Relaxed structures from a DFT study of Ir on Nb's site at the 1/2⟨111⟩ screw dislocation in Nb (Im-3m)

They can include metastable forms and reference structures, such as a clean host or a free molecule. Learned potentials proposed many of the starting structures, and made any amorphous part.

The defect in the dipole's cell (IrNb404), relaxed in PBEsol with the first 222 atoms held:
405
Lattice="20.0833 -20.8592 1.4861 20.0833 20.8592 -1.4861 0 0 8.5031" pbc="T T T"
Nb 20.99 17.399 -1.175
Nb 11.526 10.426 -0.655
Nb 15.645 8.146 -0.403
Nb 15.648 12.7 -0.422
Nb 19.699 5.807 -0.261
Nb 19.711 10.424 -0.332
Nb 19.703 15.042 -0.294
Nb 15.62 3.591 -0.241
Nb 19.57 1.177 -0.067
Nb 6.013 5.881 -0.106
Nb 19.572 19.676 -0.13
Nb 15.473 -1.025 0.122
Nb 10.142 3.651 0.221
Nb 10.147 8.156 0.206
Nb 27.484 -3.616 0.392
Nb 4.822 -1.022 0.353
Nb 14.277 5.873 0.534
Nb 14.278 10.423 0.451
Nb 18.362 8.129 0.621
Nb 18.365 12.718 0.604
Nb 22.359 15.099 0.624
Nb 8.775 1.329 0.714
Nb 4.669 3.598 0.686
Nb 18.322 17.317 0.713
Nb 31.622 -5.887 0.841
Nb 18.316 3.533 0.764
Nb 22.243 1.089 0.862
Nb 14.212 1.311 0.86
Nb 18.139 -1.093 1.017
Nb 8.76 5.883 1.038
Nb 22.065 -3.538 1.114
Nb 35.714 -3.602 1.193
Nb 3.562 -3.392 1.203
Nb 7.447 -1.036 1.178
Nb 22.019 -8.134 1.258
Nb 26.105 -5.878 1.344
Nb 12.903 8.155 1.34
Nb 12.908 12.694 1.323
Nb 26.103 -10.428 1.428
Nb 3.401 1.272 1.47
Nb 12.898 3.611 1.486
Nb 17.011 10.423 1.508
Nb 17.003 5.857 1.586
Nb 21.047 12.747 1.558
Nb 17.01 14.989 1.551
Nb 30.235 -8.16 1.673
Nb 30.24 -3.655 1.658
Nb 10.145 -1.034 1.655
Nb 20.987 3.453 1.705
Nb 20.99 17.399 1.659
Nb 16.892 1.268 1.823
Nb 7.389 3.617 1.793
Nb 20.811 -1.182 1.946
Nb 20.809 -19.681 2.008
Nb 34.369 -5.885 1.985
Nb 20.682 -5.812 2.14
Nb 24.762 -3.595 2.12
Nb 12.847 -1.041 2.131
Nb 11.53 5.879 2.225
Nb 11.526 10.426 2.18
Nb 24.733 -12.705 2.3
Nb 24.736 -8.151 2.282
Nb 2.158 -1.094 2.29
Nb 6.077 1.315 2.434
Nb 15.645 8.146 2.431
Nb 15.648 12.7 2.413
Nb 28.855 -10.43 2.534
Nb 28.852 -5.884 2.488
Nb 19.711 10.424 2.502
Nb 19.703 15.042 2.541
Nb 11.511 1.324 2.578
Nb 15.62 3.591 2.593
Nb 19.699 5.807 2.573
Nb 6.013 5.881 2.729
Nb 19.572 19.676 2.705
Nb 19.57 1.177 2.767
Nb 32.993 -3.622 2.92
Nb 23.49 -1.273 2.89
Nb 19.394 -3.457 3.008
Nb 15.473 -1.025 2.956
Nb 10.147 8.156 3.04
Nb 23.378 -5.862 3.127
Nb 10.142 3.651 3.055
Nb 23.371 -14.994 3.162
Nb 23.37 -10.428 3.205
Nb 27.484 -3.616 3.227
Nb 4.822 -1.022 3.187
Nb 14.278 10.423 3.285
Nb 27.473 -12.699 3.39
Nb 27.478 -8.159 3.373
Nb 14.277 5.873 3.369
Nb 18.365 12.718 3.439
Nb 8.775 1.329 3.548
Nb 4.669 3.598 3.52
Nb 18.362 8.129 3.456
Nb 22.359 15.099 3.459
Nb 18.322 17.317 3.547
Nb 18.316 3.533 3.599
Nb 31.622 -5.887 3.676
Nb 22.243 1.089 3.696
Nb 14.212 1.311 3.694
Nb 22.065 -3.538 3.949
Nb 18.139 -1.093 3.851
Nb 8.76 5.883 3.872
Nb 22.059 -17.322 4
Nb 35.714 -3.602 4.027
Nb 3.562 -3.392 4.038
Nb 7.447 -1.036 4.012
Nb 22.019 -8.134 4.092
Nb 26.105 -5.878 4.179
Nb 12.903 8.155 4.175
Nb 12.908 12.694 4.157
Nb 26.103 -10.428 4.262
Nb 3.401 1.272 4.305
Nb 12.898 3.611 4.321
Nb 17.011 10.423 4.342
Nb 17.003 5.857 4.421
Nb 21.047 12.747 4.392
Nb 17.01 14.989 4.386
Nb 30.235 -8.16 4.508
Nb 30.24 -3.655 4.492
Nb 10.145 -1.034 4.489
Nb 20.987 3.453 4.539
Nb 20.99 17.399 4.494
Nb 7.389 3.617 4.627
Nb 16.892 1.268 4.657
Nb 20.809 -19.681 4.843
Nb 34.369 -5.885 4.819
Nb 20.811 -1.182 4.78
Nb 20.682 -5.812 4.975
Nb 24.762 -3.596 4.954
Nb 12.847 -1.041 4.966
Nb 11.526 10.426 5.014
Nb 24.733 -12.705 5.135
Nb 24.736 -8.151 5.116
Nb 2.158 -1.094 5.124
Nb 11.53 5.879 5.059
Nb 15.648 12.7 5.247
Nb 28.852 -5.884 5.322
Nb 6.077 1.315 5.268
Nb 15.645 8.146 5.265
Nb 19.711 10.424 5.336
Nb 28.855 -10.43 5.368
Nb 11.511 1.324 5.412
Nb 15.62 3.591 5.428
Nb 19.699 5.807 5.407
Nb 19.703 15.042 5.375
Nb 19.572 19.676 5.539
Nb 19.57 1.177 5.602
Nb 6.013 5.881 5.563
Nb 23.49 -1.273 5.725
Nb 32.993 -3.622 5.755
Nb 19.394 -3.457 5.843
Nb 15.473 -1.025 5.79
Nb 10.142 3.651 5.89
Nb 10.147 8.156 5.874
Nb 23.371 -14.994 5.996
Nb 23.37 -10.427 6.039
Nb 23.378 -5.862 5.961
Nb 4.822 -1.022 6.022
Nb 27.484 -3.616 6.061
Nb 14.278 10.423 6.12
Nb 27.473 -12.699 6.225
Nb 27.478 -8.159 6.207
Nb 14.277 5.873 6.203
Nb 18.362 8.129 6.29
Nb 18.365 12.718 6.273
Nb 22.359 15.099 6.293
Nb 8.775 1.329 6.382
Nb 18.316 3.533 6.433
Nb 4.669 3.598 6.355
Nb 18.322 17.317 6.382
Nb 31.622 -5.887 6.51
Nb 22.243 1.089 6.53
Nb 14.212 1.311 6.529
Nb 18.139 -1.093 6.686
Nb 8.76 5.883 6.706
Nb 22.059 -17.322 6.834
Nb 22.065 -3.538 6.783
Nb 7.447 -1.036 6.847
Nb 22.019 -8.134 6.926
Nb 35.714 -3.602 6.861
Nb 3.562 -3.392 6.872
Nb 26.105 -5.878 7.013
Nb 12.903 8.155 7.009
Nb 12.908 12.694 6.991
Nb 26.103 -10.428 7.097
Nb 3.401 1.272 7.139
Nb 12.898 3.611 7.155
Nb 17.011 10.423 7.177
Nb 21.047 12.747 7.226
Nb 17.01 14.989 7.22
Nb 30.235 -8.16 7.342
Nb 30.24 -3.655 7.327
Nb 10.145 -1.034 7.324
Nb 17.003 5.857 7.255
Nb 20.987 3.453 7.373
Nb 16.892 1.268 7.491
Nb 7.389 3.617 7.461
Nb 20.811 -1.182 7.614
Nb 20.809 -19.681 7.677
Nb 34.369 -5.885 7.653
Nb 20.682 -5.812 7.809
Nb 24.762 -3.595 7.789
Nb 12.847 -1.041 7.8
Nb 11.53 5.879 7.894
Nb 24.733 -12.705 7.969
Nb 24.736 -8.151 7.951
Nb 2.158 -1.094 7.958
Nb 6.077 1.315 8.103
Nb 28.855 -10.43 8.202
Nb 28.852 -5.884 8.157
Nb 11.511 1.324 8.247
Nb 32.993 -3.622 8.589
Nb 23.49 -1.273 8.559
Nb 19.394 -3.457 8.677
Nb 23.371 -14.994 8.831
Nb 23.378 -5.862 8.795
Nb 23.37 -10.427 8.874
Nb 27.478 -8.159 9.042
Nb 27.473 -12.699 9.059
Nb 22.059 -17.322 9.669
Nb 27.622 10.416 -0.609
Nb 23.684 8.081 -0.386
Nb 23.693 12.772 -0.4
Nb 34.169 3.391 -0.14
Nb 30.237 1.046 0.23
Nb 30.251 5.774 0.19
Nb 36.977 -1.274 0.409
Nb 26.316 8.072 0.417
Nb 26.316 12.778 0.42
Nb 11.457 -8.113 0.646
Nb 11.462 -3.394 0.558
Nb 26.299 3.373 0.576
Nb 22.357 5.751 0.649
Nb 22.372 10.428 0.581
Nb 32.932 1.05 0.705
Nb 36.816 3.394 0.686
Nb 7.541 -5.735 0.912
Nb 26.172 -1.313 1.018
Nb 32.847 5.752 0.965
Nb 18.022 -5.759 1.227
Nb 31.607 -1.324 1.171
Nb 28.931 8.08 1.207
Nb 18.027 -15.101 1.27
Nb 22.019 -12.723 1.278
Nb 18.013 -10.432 1.308
Nb 14.085 -3.377 1.294
Nb 28.922 3.392 1.315
Nb 14.065 -8.101 1.446
Nb 25.005 10.425 1.424
Nb 14.066 -12.786 1.471
Nb 35.555 1.025 1.531
Nb 24.996 5.724 1.487
Nb 24.994 15.131 1.472
Nb 21.046 8.103 1.57
Nb 10.166 -10.474 1.663
Nb 10.149 -5.754 1.671
Nb 24.912 1.022 1.753
Nb 31.551 3.412 1.943
Nb 6.209 -3.373 2.03
Nb 31.547 8.08 1.974
Nb 16.735 -3.394 2.119
Nb 28.876 -1.326 2.136
Nb 20.681 -15.049 2.178
Nb 20.673 -10.427 2.216
Nb 27.626 10.416 2.223
Nb 16.711 -12.776 2.295
Nb 16.687 -8.092 2.268
Nb 34.302 -1.314 2.28
Nb 27.628 5.735 2.273
Nb 12.76 -5.744 2.422
Nb 38.22 1.09 2.427
Nb 23.688 8.081 2.443
Nb 23.694 12.774 2.434
Nb 12.764 -10.461 2.473
Nb 27.541 1.04 2.573
Nb 23.648 3.386 2.587
Nb 8.842 -8.095 2.7
Nb 34.176 3.375 2.7
Nb 8.834 -3.387 2.767
Nb 30.239 5.756 3.04
Nb 19.39 -17.404 3.06
Nb 19.335 -8.107 3.146
Nb 30.24 1.046 3.061
Nb 19.339 -12.752 3.167
Nb 15.386 -5.732 3.215
Nb 36.978 -1.275 3.243
Nb 15.388 -15.122 3.255
Nb 15.377 -10.444 3.291
Nb 26.293 8.072 3.262
Nb 26.316 12.776 3.255
Nb 11.461 -3.393 3.393
Nb 26.299 3.375 3.41
Nb 22.371 10.428 3.413
Nb 11.457 -8.116 3.475
Nb 32.929 1.048 3.541
Nb 36.815 3.395 3.52
Nb 22.355 5.752 3.48
Nb 7.54 -5.732 3.748
Nb 32.843 5.744 3.804
Nb 26.172 -1.314 3.852
Nb 31.607 -1.323 4.006
Nb 28.929 8.08 4.047
Nb 18.027 -15.106 4.104
Nb 22.019 -12.723 4.112
Nb 18.014 -10.427 4.142
Nb 18.021 -5.758 4.062
Nb 14.086 -3.377 4.128
Nb 28.92 3.39 4.143
Nb 14.068 -12.787 4.311
Nb 14.074 -8.082 4.288
Nb 24.986 5.719 4.322
Nb 24.997 10.43 4.259
Nb 24.995 15.131 4.307
Nb 35.555 1.023 4.367
Nb 21.042 8.103 4.405
Nb 10.154 -10.453 4.514
Nb 10.151 -5.752 4.502
Nb 24.913 1.023 4.588
Nb 31.551 3.412 4.788
Nb 6.208 -3.371 4.864
Nb 31.536 8.079 4.882
Nb 20.68 -15.049 5.014
Nb 16.736 -3.392 4.953
Nb 28.875 -1.323 4.971
Nb 16.707 -12.776 5.123
Nb 20.672 -10.427 5.053
Nb 16.687 -8.091 5.102
Nb 34.301 -1.316 5.115
Nb 27.623 5.737 5.113
Nb 27.621 10.413 5.063
Nb 12.761 -10.454 5.313
Nb 12.758 -5.741 5.259
Nb 38.221 1.089 5.262
Nb 23.684 8.081 5.278
Nb 23.692 12.773 5.27
Nb 27.54 1.043 5.41
Nb 23.647 3.387 5.422
Nb 8.839 -8.091 5.528
Nb 34.175 3.377 5.528
Nb 8.833 -3.389 5.603
Nb 19.388 -17.406 5.895
Nb 30.236 1.048 5.898
Nb 30.235 5.766 5.881
Nb 19.335 -12.752 6.002
Nb 19.333 -8.106 5.981
Nb 15.383 -15.124 6.096
Nb 15.372 -10.442 6.131
Nb 15.385 -5.73 6.051
Nb 36.978 -1.274 6.077
Nb 26.29 8.071 6.091
Nb 26.316 12.776 6.089
Nb 11.462 -3.393 6.228
Nb 26.299 3.375 6.245
Nb 22.37 10.428 6.25
Nb 11.458 -8.117 6.32
Nb 22.355 5.752 6.318
Nb 32.932 1.048 6.373
Nb 36.816 3.391 6.354
Nb 7.539 -5.732 6.584
Nb 26.172 -1.313 6.686
Nb 32.835 5.763 6.656
Nb 31.606 -1.324 6.839
Nb 18.02 -15.102 6.939
Nb 22.015 -12.723 6.946
Nb 18.022 -5.758 6.897
Nb 28.93 8.081 6.886
Nb 18.006 -10.431 6.977
Nb 14.086 -3.375 6.964
Nb 28.928 3.407 6.981
Nb 14.072 -8.086 7.115
Nb 24.998 10.425 7.093
Nb 24.995 15.13 7.142
Nb 14.066 -12.786 7.153
Nb 35.554 1.026 7.203
Nb 24.987 5.724 7.157
Nb 21.041 8.103 7.238
Nb 10.149 -5.756 7.34
Nb 10.15 -10.461 7.352
Nb 24.911 1.023 7.423
Nb 31.551 3.407 7.617
Nb 6.21 -3.373 7.699
Ir 31.544 8.078 7.678
Nb 20.679 -15.049 7.847
Nb 16.735 -3.394 7.788
Nb 28.874 -1.324 7.805
Nb 20.671 -10.427 7.885
Nb 16.687 -8.088 7.936
Nb 34.301 -1.314 7.949
Nb 27.625 5.733 7.945
Nb 16.685 -12.776 7.968
Nb 12.76 -5.742 8.091
Nb 38.221 1.091 8.095
Nb 12.75 -10.473 8.163
Nb 27.541 1.046 8.239
Nb 23.647 3.388 8.257
Nb 8.848 -8.109 8.369
Nb 8.835 -3.389 8.437
Nb 19.389 -17.403 8.729
Nb 19.339 -12.752 8.831
Nb 19.334 -8.108 8.815
Nb 15.388 -15.125 8.928
Nb 15.384 -5.734 8.887
Nb 15.377 -10.441 8.963

The defect in the dipole's cell (IrNb404), relaxed in PBEsol with the first 222 atoms held:
405
Lattice="20.0833 -20.8592 1.4861 20.0833 20.8592 -1.4861 0 0 8.5031" pbc="T T T"
Nb 20.99 17.399 -1.175
Nb 27.617 10.427 -0.593
Nb 15.645 8.146 -0.403
Nb 23.689 8.079 -0.38
Nb 15.648 12.7 -0.422
Nb 23.69 12.772 -0.394
Nb 19.711 10.424 -0.332
Nb 19.703 15.042 -0.294
Nb 34.175 3.365 -0.151
Nb 15.62 3.591 -0.241
Nb 6.013 5.881 -0.106
Nb 19.572 19.676 -0.13
Nb 10.142 3.651 0.221
Nb 36.981 -1.276 0.408
Nb 4.822 -1.022 0.353
Nb 26.309 8.07 0.441
Nb 26.31 12.783 0.428
Nb 14.277 5.873 0.534
Nb 14.278 10.423 0.451
Nb 11.457 -8.085 0.644
Nb 11.462 -3.385 0.558
Nb 18.362 8.129 0.621
Nb 22.372 10.425 0.586
Nb 18.365 12.718 0.604
Nb 22.359 15.099 0.624
Nb 8.775 1.329 0.714
Nb 36.821 3.387 0.676
Nb 4.669 3.598 0.686
Nb 18.322 17.317 0.713
Nb 7.535 -5.726 0.917
Nb 14.212 1.311 0.86
Nb 32.847 5.721 0.962
Nb 8.76 5.883 1.038
Nb 3.562 -3.392 1.203
Nb 7.447 -1.036 1.178
Nb 28.925 8.08 1.235
Nb 18.022 -15.104 1.255
Nb 12.903 8.155 1.34
Nb 14.072 -8.076 1.438
Nb 25.001 10.426 1.438
Nb 14.071 -12.788 1.451
Nb 35.56 1.017 1.526
Nb 3.401 1.272 1.47
Nb 12.898 3.611 1.486
Nb 17.011 10.423 1.508
Nb 24.991 15.132 1.475
Nb 17.003 5.857 1.586
Nb 21.045 8.102 1.573
Nb 21.047 12.747 1.558
Nb 17.01 14.989 1.551
Nb 10.149 -10.432 1.682
Nb 10.148 -5.739 1.67
Nb 10.145 -1.034 1.655
Nb 20.99 17.399 1.659
Nb 7.389 3.617 1.793
Nb 20.809 -19.681 2.008
Nb 6.207 -3.37 2.03
Nb 31.542 8.079 2.007
Nb 12.847 -1.041 2.131
Nb 20.678 -15.047 2.173
Nb 11.53 5.879 2.225
Nb 27.617 10.427 2.242
Nb 16.691 -12.777 2.273
Nb 2.158 -1.094 2.29
Nb 12.761 -5.727 2.421
Nb 38.224 1.089 2.424
Nb 6.077 1.315 2.434
Nb 15.645 8.146 2.431
Nb 15.648 12.7 2.413
Nb 23.69 12.772 2.44
Nb 12.764 -10.432 2.472
Nb 23.689 8.079 2.455
Nb 19.711 10.424 2.502
Nb 19.703 15.042 2.541
Nb 11.511 1.324 2.578
Nb 15.62 3.591 2.593
Nb 8.84 -8.084 2.707
Nb 34.175 3.365 2.683
Nb 6.013 5.881 2.729
Nb 19.572 19.676 2.705
Nb 8.831 -3.384 2.768
Nb 19.392 -17.403 3.054
Nb 10.142 3.651 3.055
Nb 15.39 -15.137 3.239
Nb 23.371 -14.994 3.162
Nb 36.981 -1.276 3.243
Nb 4.822 -1.022 3.187
Nb 15.38 -10.431 3.275
Nb 26.309 8.07 3.276
Nb 14.278 10.423 3.285
Nb 26.31 12.783 3.262
Nb 11.462 -3.385 3.392
Nb 14.277 5.873 3.369
Nb 22.372 10.425 3.42
Nb 18.365 12.718 3.439
Nb 11.457 -8.085 3.478
Nb 8.775 1.329 3.548
Nb 36.821 3.387 3.51
Nb 4.669 3.598 3.52
Nb 18.362 8.129 3.456
Nb 22.359 15.099 3.459
Nb 18.322 17.317 3.547
Nb 14.212 1.311 3.694
Nb 7.535 -5.726 3.752
Nb 32.847 5.721 3.796
Nb 8.76 5.883 3.872
Nb 22.059 -17.322 4
Nb 3.562 -3.392 4.038
Nb 7.447 -1.036 4.012
Nb 18.022 -15.104 4.089
Nb 28.925 8.08 4.069
Nb 12.903 8.155 4.175
Nb 14.071 -12.788 4.286
Nb 14.072 -8.076 4.272
Nb 3.401 1.272 4.305
Nb 12.898 3.611 4.321
Nb 17.011 10.423 4.342
Nb 25.001 10.426 4.272
Nb 24.991 15.132 4.309
Nb 35.56 1.017 4.36
Nb 17.003 5.857 4.421
Nb 21.044 8.102 4.407
Nb 21.047 12.747 4.392
Nb 17.01 14.989 4.386
Nb 10.149 -10.432 4.517
Nb 10.148 -5.739 4.504
Nb 10.145 -1.034 4.489
Nb 20.99 17.399 4.494
Nb 7.389 3.617 4.627
Nb 20.809 -19.681 4.843
Nb 31.542 8.079 4.841
Nb 6.207 -3.37 4.864
Nb 20.678 -15.047 5.007
Nb 12.847 -1.041 4.966
Nb 16.691 -12.777 5.107
Nb 2.158 -1.094 5.124
Nb 11.53 5.879 5.059
Nb 27.617 10.427 5.076
Nb 15.648 12.7 5.247
Nb 12.764 -10.432 5.306
Nb 12.761 -5.727 5.255
Nb 38.224 1.089 5.258
Nb 6.077 1.315 5.268
Nb 15.645 8.146 5.265
Nb 23.689 8.079 5.289
Nb 19.711 10.424 5.336
Nb 23.69 12.772 5.275
Nb 11.511 1.324 5.412
Nb 15.62 3.591 5.428
Nb 19.703 15.042 5.375
Nb 8.84 -8.084 5.541
Nb 34.175 3.365 5.518
Nb 19.572 19.676 5.539
Nb 8.831 -3.384 5.602
Nb 6.013 5.881 5.563
Nb 19.392 -17.404 5.888
Nb 10.142 3.651 5.89
Nb 23.371 -14.994 5.996
Nb 4.822 -1.022 6.022
Nb 15.39 -15.137 6.073
Nb 15.38 -10.431 6.11
Nb 36.981 -1.276 6.077
Nb 26.309 8.07 6.11
Nb 14.278 10.423 6.12
Nb 26.31 12.783 6.096
Nb 11.462 -3.385 6.226
Nb 14.277 5.873 6.203
Nb 11.457 -8.085 6.313
Nb 36.821 3.387 6.344
Nb 18.362 8.129 6.29
Nb 22.372 10.425 6.254
Nb 18.365 12.718 6.273
Nb 22.359 15.099 6.293
Nb 8.775 1.329 6.382
Nb 4.669 3.598 6.355
Nb 18.322 17.317 6.382
Nb 14.212 1.311 6.529
Nb 7.535 -5.726 6.586
Nb 32.847 5.721 6.63
Nb 8.76 5.883 6.706
Nb 22.059 -17.322 6.834
Nb 7.447 -1.036 6.847
Nb 18.022 -15.104 6.923
Nb 3.562 -3.392 6.872
Nb 28.925 8.08 6.903
Nb 12.903 8.155 7.009
Nb 14.071 -12.788 7.12
Nb 14.072 -8.075 7.106
Nb 3.401 1.272 7.139
Nb 25.001 10.426 7.107
Nb 24.991 15.132 7.143
Nb 35.56 1.017 7.195
Nb 12.898 3.611 7.155
Nb 21.045 8.102 7.242
Nb 17.011 10.423 7.177
Nb 21.047 12.747 7.226
Nb 17.01 14.989 7.22
Nb 10.148 -5.739 7.339
Nb 10.145 -1.034 7.324
Nb 17.003 5.857 7.255
Nb 10.149 -10.432 7.351
Nb 7.389 3.617 7.461
Nb 20.809 -19.681 7.677
Nb 6.207 -3.37 7.699
Nb 31.542 8.079 7.675
Nb 20.678 -15.047 7.841
Nb 12.847 -1.041 7.8
Nb 16.691 -12.777 7.942
Nb 11.53 5.879 7.894
Nb 2.158 -1.094 7.958
Nb 12.764 -10.432 8.14
Nb 12.761 -5.727 8.089
Nb 38.224 1.089 8.092
Nb 6.077 1.315 8.103
Nb 11.511 1.324 8.247
Nb 8.84 -8.084 8.375
Nb 8.831 -3.384 8.437
Nb 19.392 -17.403 8.723
Nb 23.371 -14.994 8.831
Nb 15.39 -15.137 8.907
Nb 15.38 -10.431 8.944
Nb 22.059 -17.322 9.669
Nb 11.526 10.428 -0.66
Nb 19.697 5.809 -0.259
Nb 23.64 3.388 -0.227
Nb 19.572 1.175 -0.056
Nb 15.478 -1.028 0.121
Nb 30.226 1.022 0.236
Nb 30.234 5.731 0.211
Nb 10.146 8.158 0.203
Nb 27.443 -3.616 0.368
Nb 26.29 3.358 0.597
Nb 32.931 1.029 0.701
Nb 22.357 5.754 0.658
Nb 31.611 -5.883 0.831
Nb 18.314 3.532 0.768
Nb 22.233 1.101 0.879
Nb 26.143 -1.327 1.021
Nb 18.15 -1.099 1.02
Nb 22.094 -3.528 1.116
Nb 18.042 -5.752 1.223
Nb 35.71 -3.601 1.191
Nb 31.593 -1.337 1.155
Nb 22.014 -12.722 1.273
Nb 18.011 -10.427 1.293
Nb 22.027 -8.13 1.254
Nb 26.1 -5.872 1.317
Nb 14.093 -3.373 1.292
Nb 28.919 3.375 1.33
Nb 12.906 12.699 1.316
Nb 26.1 -10.423 1.416
Nb 24.993 5.719 1.508
Nb 30.226 -3.654 1.645
Nb 30.227 -8.157 1.658
Nb 20.984 3.454 1.714
Nb 24.897 1.014 1.774
Nb 16.893 1.264 1.826
Nb 31.549 3.375 1.95
Nb 34.365 -5.883 1.98
Nb 20.827 -1.185 1.956
Nb 20.712 -5.801 2.134
Nb 24.76 -3.588 2.083
Nb 16.745 -3.394 2.118
Nb 28.841 -1.34 2.132
Nb 20.672 -10.425 2.209
Nb 11.528 10.427 2.173
Nb 24.73 -12.703 2.296
Nb 16.7 -8.081 2.258
Nb 24.738 -8.137 2.265
Nb 34.3 -1.32 2.276
Nb 27.622 5.718 2.297
Nb 28.853 -10.431 2.523
Nb 28.835 -5.881 2.466
Nb 27.531 1.032 2.606
Nb 23.642 3.391 2.608
Nb 19.697 5.808 2.575
Nb 19.566 1.174 2.777
Nb 32.986 -3.62 2.912
Nb 23.495 -1.276 2.911
Nb 19.4 -3.457 3.019
Nb 15.476 -1.028 2.956
Nb 30.235 5.732 3.045
Nb 10.147 8.155 3.038
Nb 19.346 -8.099 3.138
Nb 23.396 -5.849 3.122
Nb 30.226 1.02 3.069
Nb 19.333 -12.751 3.157
Nb 23.372 -10.422 3.2
Nb 15.394 -5.727 3.208
Nb 27.461 -3.617 3.218
Nb 27.472 -12.701 3.384
Nb 27.479 -8.17 3.359
Nb 26.29 3.358 3.431
Nb 32.93 1.028 3.536
Nb 22.358 5.754 3.494
Nb 18.313 3.531 3.605
Nb 31.61 -5.885 3.665
Nb 22.233 1.098 3.708
Nb 26.155 -1.329 3.863
Nb 18.147 -1.098 3.856
Nb 35.711 -3.601 4.026
Nb 22.09 -3.534 3.952
Nb 31.591 -1.339 3.989
Nb 22.015 -12.721 4.11
Nb 18.011 -10.426 4.129
Nb 22.024 -8.136 4.08
Nb 18.038 -5.755 4.06
Nb 14.09 -3.373 4.127
Nb 26.101 -5.871 4.157
Nb 28.92 3.376 4.166
Nb 12.906 12.697 4.151
Nb 26.101 -10.43 4.251
Nb 24.995 5.717 4.343
Nb 30.235 -8.162 4.494
Nb 30.228 -3.656 4.474
Nb 20.984 3.452 4.548
Nb 24.902 1.011 4.614
Nb 16.892 1.262 4.662
Nb 34.364 -5.883 4.815
Nb 20.826 -1.192 4.796
Nb 31.55 3.375 4.783
Nb 20.673 -10.423 5.045
Nb 20.712 -5.799 4.978
Nb 24.763 -3.6 4.99
Nb 16.743 -3.393 4.953
Nb 28.844 -1.346 4.978
Nb 11.527 10.426 5.009
Nb 24.732 -12.703 5.132
Nb 16.699 -8.079 5.093
Nb 24.744 -8.139 5.105
Nb 34.299 -1.32 5.11
Nb 27.621 5.718 5.132
Nb 28.835 -5.886 5.307
Nb 28.854 -10.432 5.358
Nb 27.53 1.027 5.434
Nb 23.642 3.381 5.443
Nb 19.699 5.805 5.41
Nb 19.573 1.171 5.613
Nb 32.984 -3.621 5.748
Nb 19.407 -3.457 5.845
Nb 23.495 -1.275 5.751
Nb 15.476 -1.028 5.792
Nb 30.228 1.022 5.904
Nb 30.235 5.731 5.88
Nb 10.148 8.154 5.871
Nb 19.335 -12.748 5.99
Nb 23.372 -10.42 6.035
Nb 19.351 -8.097 5.974
Nb 23.404 -5.848 5.96
Nb 15.393 -5.726 6.044
Nb 27.454 -3.625 6.06
Nb 27.472 -12.701 6.221
Nb 27.481 -8.172 6.188
Nb 26.292 3.358 6.265
Nb 22.358 5.752 6.327
Nb 32.931 1.029 6.37
Nb 18.314 3.53 6.438
Nb 31.61 -5.885 6.499
Nb 22.243 1.079 6.552
Nb 26.145 -1.342 6.713
Nb 18.147 -1.1 6.69
Nb 22.116 -3.534 6.804
Nb 31.592 -1.339 6.823
Nb 22.016 -12.72 6.943
Nb 22.037 -8.116 6.924
Nb 18.038 -5.751 6.891
Nb 35.709 -3.601 6.859
Nb 18.012 -10.425 6.963
Nb 26.097 -5.862 6.997
Nb 14.091 -3.373 6.961
Nb 28.918 3.372 7.001
Nb 12.904 12.697 6.985
Nb 26.103 -10.428 7.085
Nb 24.993 5.717 7.177
Nb 30.23 -8.163 7.327
Nb 30.211 -3.655 7.311
Nb 24.903 1.011 7.445
Nb 20.985 3.453 7.379
Nb 16.894 1.264 7.495
Nb 34.363 -5.883 7.65
Nb 20.827 -1.186 7.628
Nb 31.549 3.375 7.619
Nb 20.711 -5.801 7.808
Ir 24.764 -3.591 7.787
Nb 16.748 -3.394 7.789
Nb 28.848 -1.339 7.806
Nb 20.673 -10.422 7.876
Nb 16.7 -8.08 7.927
Nb 24.742 -8.14 7.937
Nb 34.299 -1.321 7.944
Nb 24.731 -12.702 7.966
Nb 27.62 5.718 7.965
Nb 28.835 -5.88 8.139
Nb 28.854 -10.432 8.195
Nb 27.522 1.017 8.272
Nb 32.982 -3.62 8.58
Nb 23.502 -1.281 8.576
Nb 19.424 -3.457 8.679
Nb 19.334 -12.751 8.825
Nb 19.349 -8.101 8.809
Nb 23.409 -5.83 8.772
Nb 23.369 -10.423 8.869
Nb 15.396 -5.727 8.877
Nb 27.469 -8.151 9.019
Nb 27.471 -12.699 9.054
